First-principles data

Compound  Space group  Case  Theory  DOS within ~0.4 eV of E_F [states/eV per atom]
AgCu8Se6  R-3  neutral Cu vacancy (7-fold site), 30-atom cell  r²SCAN+SOC  0.600